{"compound": "As dangling bond (back-bonded to two Ga and one In) near the Al2O3/In0.5Ga0.5As(110) interface", "system": "lower In0.5Ga0.5As (110) face against Al2O3, interface 2, 1.0 Å into In0.5Ga0.5As", "method": "HSE06 hybrid DFT", "remark": "one site in one model; one charge is only metastable; this method failed its lab check on Si and SiC", "thermodynamic charge transition level ε(0/-1) referenced to the In0.5Ga0.5As valence band maximum [eV]": -0.12}